Calculated properties

CuO3Pt in P-1 by r²SCAN+U -> volume 10.8 Å³ per atom
AlBeCuHgTe5Zn in C2 by r²SCAN+rVV10 -> volume 27.5 Å³ per atom